Within rev-vdW-DF2, interstitial C in the Ta(110) subsurface (areal carbon concentration 1.6 nm⁻², lowest-energy configuration with the atom in the first 2.15 Å below the surface) is found to have a lowest of the three vibrational frequencies of C (host atoms fixed) of 567 cm-1, a second lowest of the three C normal-mode frequencies in a rigid host of 591 cm-1 and a C local vibrational mode (LVM) frequency, highest of three, host frozen of 784 cm-1.

Within rev-vdW-DF2, interstitial C in the subsurface of Al-terminated RuAl(100) (areal carbon concentration 1.4 nm⁻², lowest-energy configuration with the atom in the first 2.15 Å below the surface) is found to have a lowest of the three vibrational frequencies of C (host atoms fixed) of 599 cm-1, a second lowest of the three C normal-mode frequencies in a rigid host of 601 cm-1 and a C local vibrational mode (LVM) frequency, highest of three, host frozen of 640 cm-1.

Within rev-vdW-DF2, subsurface interstitial C under the Al/Sc-terminated Al3Sc(111) surface (1.1 C atoms/nm², most stable site 2.15 to 4.3 Å deep) (remark: run without spin, though it may be magnetic) is found to have a lowest of the three vibrational frequencies of C (host atoms fixed) of 562 cm-1, a second lowest of the three C normal-mode frequencies in a rigid host of 568 cm-1 and a C local vibrational mode (LVM) frequency, highest of three, host frozen of 581 cm-1.